Computed values

compound; symmetry; method; remark; energy of formation [eV/atom]
VWS2Te2; P3m1, no. 156; r²SCAN; doubtful: it includes the strain energy of another functional's geometry; -0.55
MgFeNi2C; P4/mmm, no. 123; r²SCAN; doubtful; -0.03
La2OsPd; Amm2; HSE06; -; -0.37
Ca2Au3; P-3m1; PET-MAD-S 1.6 (machine-learned potential); -; -0.64
Ba3SrMg2As4; Cm, no. 8; LDA; -; -1.19
Sc2TeSe; R3m; SCAN; -; -1.53
LiSrCuF6; P312, no. 149; SevenNet-0 (machine-learned potential); -; -2.57
TaNbCSe2; C2/m, no. 12; BEEF-vdW; -; -0.79
MgScAuPt; P4mm, no. 99; LDA; -; -0.92
TaIr; P4/mmm, no. 123; PBEsol; -; -0.60
MgCdZn3Te5; R3m, no. 160; r²SCAN; -; -0.65
Li2GaO2F; P-3m1; PBEsol; -; -2.38